Calculated properties

OOH adsorbed on Cu(111) by RPBE//rev-vdW-DF2 (remark: the same calculation in rev-vdW-DF2 missed its lab check) => ΔE_form (ref. H2O(g) and H2(g)) 3.88 eV
O vacancy in the interfacial region of orthorhombic Hf0.5Zr0.5O2(100) on amorphous SiO2, 5.7 Å into the amorphous SiO2 from interface 1, at a site bonded to 2 Si, Fermi level at the VBM of orthorhombic Hf0.5Zr0.5O2, against O2 molecules by HISS (remark: one site in one model; not checked against measurements) => defect formation energy in charge state 0 5.80 eV
hydrogen interstitial near the interface between orthorhombic Hf0.5Zr0.5O2(100) and amorphous Al2O3, 2.5 Å into the amorphous Al2O3 from interface 2, bonded to 1 O at charge +1, bonded to 2 Al at charge -1, Fermi level at the VBM of orthorhombic Hf0.5Zr0.5O2, against H2 molecules by hybrid DFT (HSE06) (remark: one site in one model; not checked against measurements) => defect formation energy in charge state +1 -3.36 eV, defect formation energy in charge state 0 2.71 eV, defect formation energy in charge state -1 4.53 eV
interstitial O near the interface of SiO2 on Si(001) under 1.5% biaxial compression, 0.1 Å into the Si from interface 1, bonded to 2 Si at charge 0, bonded to 2 Si at charge -2, Fermi level at the VBM of Si, against O2 molecules by hybrid DFT (HSE06) (remark: one site in one model; not checked against measurements) => defect formation energy in charge state 0 -3.88 eV, defect formation energy in charge state -2 0.68 eV
Mo(OH) on the (111) surface of molybdenum by optB88-vdW//rev-vdW-DF2 (remark: the same calculation in rev-vdW-DF2 missed its lab check) => formation energy E_f with respect to solid molybdenum and gaseous H2O and H2 -1.45 eV
CHCH2CH2C on the (111) surface of iridium by optB88-vdW//rev-vdW-DF2 (remark: the same calculation in rev-vdW-DF2 missed its lab check) => ΔE_form (ref. CH4(g) and H2(g)) 2.88 eV
CH2NH2 on the (0001) surface of ruthenium by optB88-vdW//rev-vdW-DF2 (remark: the same calculation in rev-vdW-DF2 missed its lab check) => energy of formation from CH4(g), NH3(g) and H2(g) 0.15 eV
CH3C(CH2)N adsorbed on the Si-terminated NiSi2(111) surface by RPBE//rev-vdW-DF2 (remark: the same calculation in rev-vdW-DF2 missed its lab check) => energy of formation from CH4(g), NH3(g) and H2(g) 3.79 eV
interstitial oxygen in amorphous indium gallium zinc oxide (In:Ga:Zn = 2:1:1), E_F = E_c, μ = ½E(O2), O_a–O_b peroxo species when q = 0, r(O_a–Ga) = 2.01 Å, r(O_a–In) = 2.18 Å, r(O_b–In) = 2.20, 2.21, 2.60 Å by hybrid DFT (HSE06) (remark: a learned potential made the glass; not checked against measurements, and a related check on crystals missed; a single hole may be bound too weakly; one site in one model) => formation energy in charge state -1 0.60 eV
F on O's site in amorphous InGaZnO4 (cooled at 3 K/ps), at an O site originally bonded to Ga at 1.82 Å, Zn at 1.91 Å, In at 2.07 Å, Fermi level at the conduction band minimum, against ½F2 and ½O2 by DFT (r2SCAN) (remark: a learned potential made the glass; not checked against measurements; one site in one model; the ion has left its site, so it's more like an interstitial near a neutral vacancy; includes a lasting rearrangement of the glass) => formation energy in charge state -1 0.90 eV
O-O dimer formed by self-trapped holes (peroxide, defect charge +2) in a-In2O3, within a few Å of an O site at E_V, original In–O bond distances 2.09/2.15/2.25 Å, E_F = E_C, relative to the defect-free film by DD-PBE0 (remark: a learned potential made the glass; not checked against measurements, and a related check on crystals missed; one site in one model) => formation energy in charge state +2 2.62 eV
S vacancy near the interface of amorphous SiO2 on single-layer MoS2, 1.5 Å into the monolayer MoS2 from interface 2, at a site bonded to 3 Mo, Fermi level at the VBM of monolayer MoS2, against orthorhombic S8 by HSE06+D3(BJ) (remark: one site in one model; the defect moves or rebonds away from this site; not converged with the cell's size; not checked against measurements) => defect formation energy in charge state +1 3.19 eV
CCHCHCHCO on the (211) surface of rhodium by optB88-vdW//rev-vdW-DF2 (remark: the same calculation in rev-vdW-DF2 missed its lab check) => energy of formation from CH4(g), H2O(g) and H2(g) 4.46 eV
atomic N adsorbed on Si-terminated tetragonal MoSi2(112) precovered with 9.7 N per nm², slab cell with a surface area of 1.24 nm² by RPBE//rev-vdW-DF2 (remark: the same calculation in rev-vdW-DF2 missed its lab check on clean surfaces; the surface itself rearranges; the layer rearranges into a lower form than its reference; the layer has a lower arrangement that the search missed; may include a further rebuilding of the surface) => ΔE_form (ref. NH3(g) and H2(g)) 0.77 eV, coverage-induced change in adsorption energy from the clean surface (positive if weaker) 0.49 eV
H interstitial near the amorphous HfO2/amorphous Al2O3 interface, within amorphous Al2O3, 0.8 Å off interface 2, attached to 1 O in charge state q = +1, to 2 Hf in charge state q = -1, electron chemical potential at the VBM of a-HfO2, H2 molecules as reference by HISS (remark: one site in one model; its depth differs with its charge; not checked against measurements) => defect formation energy in charge state +1 -3.57 eV
interstitial Cl in amorphous In-Ga-Zn oxide (In:Ga:Zn = 3:1:1), at a site where it rests at charge -1 as a chloride ion, with Cl bonded to Ga at 2.35 Å, Ga at 2.68 Å, Fermi level at the conduction band minimum, against ½Cl2 by hybrid DFT (HSE06) (remark: a learned potential made the glass; not checked against measurements; one site in one model) => formation energy in charge state -1 0.22 eV